Simulation summary

We ran r²SCAN on tetragonal Ca₈ZnAg₃ (space group P422) (remark: doubtful: the cell and its end members may not have kept one structure) and found that its mixing enthalpy with respect to I4/mcm Ca₂Ag and I4/mcm Ca₂Zn is 0.217 meV/atom.